Simulation summary

Q: What does r2SCAN on r2SCAN+rVV10 geometries give for a surface O atom (bonded to 2 H and 2 La; donating an H bond to F, donating an H bond to O; 0.1 Å above the adsorbate-free surface's top heavy atom) beside reacted HF (split into F (on La) and H (on O)) on (0001) face of hexagonal-phase La<sub>2</sub>O<sub>3</sub> after hydroxylation, with OH at an areal density of 10.0 nm⁻² (surface concentration Γ = 0.83 nm⁻²) (remark: one of several forms of this termination; the surface is metastable, as it has a lower form; other products may be lower; a little less sure, as it converged slowly)?
A: The Bader charge of O (with the core hole, counting its charge) is -0.87 e.